Sn₂As₂STe₄ (space group C2/m) | rev-vdW-DF2 | calculated E_gap: 0.2 eV
SrSnF6 (space group Fm-3m) | SCAN+rVV10 | calculated E_gap: 6.6 eV
(010)-oriented FeBi₂F₈ surface (space group C2/m), slab thickness = 3.7 Å | HISS | calculated E_gap: 4.2 eV
(100)-oriented NbW₂Mo₄ surface (space group Fmmm), slab thickness = 6.3 Å | HSE06 hybrid DFT | calculated E_gap: 0.0 eV
ordered NbMo₀.₅W₀.₅PtAl₅ (space group Fmm2) | MS-B86bl | calculated E_gap: 0.0 eV
YInSe3 (space group P21/m) | HSE06 hybrid DFT | calculated E_gap: 2.3 eV
AgZn2Ga (space group P4/mmm), (110) surface, 4.8 Å film | DFT-LDA | calculated E_gap: 0.0 eV
(110)-oriented V₃Ag₂ surface (space group I4/mmm), slab thickness = 4.2 Å | BLYP | calculated E_gap: 0.0 eV
Ni₅As (space group C2/m) | r2SCAN+rVV10 | calculated E_gap: 0.0 eV
(110)-oriented YScCu₂ surface (space group P4/mmm), slab thickness = 9.4 Å | vdW-DF-cx | calculated E_gap: 0.0 eV
(100)-oriented ScHf₂Zn₉ surface (space group C2/m), slab thickness = 4.2 Å | DFT (PBEsol) | calculated E_gap: 0.0 eV
CaAl₂Se₄, thin (100)-oriented layer, approximately 7 Å thick, indexed in the ordered unit cell, with S on the outermost Se sites | HISS | calculated E_gap: 4.7 eV